DFT (r2SCAN) predicts that BaSrPt<sub>2</sub>Sn<sub>4</sub> [Amm2] has an unsigned quadrupole coupling constant (QCC) of Sr of 31.9 MHz and a highest pure quadrupole resonance frequency of strontium of 4.88 MHz.
DFT (r2SCAN) gives AuAsO4 [I-4] an elastic stiffness C16 of -7.4 GPa.
r2SCAN+rVV10 shifted to the HSE06 gap gives K2MgSnTe4 [I-42m] a long-wavelength limit of the optical refractive index n<sub>∞</sub> of 2.56, an electronic contribution to the dielectric constant of 6.56, a real part of the complex refractive index at 589 nm of 2.93, a birefringence Δn at long wavelengths of 0.250, a birefringence at 589 nm of 0.348 and a direct absorption edge (α = 1 μm⁻¹) of 2.39 eV.
DFT (r2SCAN) predicts that RbIrSbO6 [P312] has a minimum Ir–O interatomic distance of 1.93 Å, a minimum Sb–O interatomic distance of 2.00 Å and a minimum Rb–O interatomic distance of 2.89 Å.
DFT (r2SCAN) predicts that Y<sub>2</sub>ScInN [P4/mmm] has an E<sub>form</sub> of -1.19 eV/atom.
hybrid DFT (HSE06) gives C<sub>7</sub>H<sub>11</sub>NO<sub>4</sub>S [P-1] a theoretical E<sub>g</sub>^dir of 5.21 eV and a theoretical band-gap energy (incl. SOC) of 5.21 eV.
DFT (r2SCAN) predicts that LaIrAl<sub>2</sub> [Cmcm] has an Al 3p orbital occupancy per atom of 2.1 and an E<sub>F</sub>-referenced center of mass of the occupied Al 3p partial DOS of -3.04 eV.
DFT (r2SCAN) gives TaMo2Cr [F-43m] an Im ε<sub>inter</sub> at ħω = 3 eV of 26 and an Im ε<sub>inter</sub> at ħω = 5 eV of 16.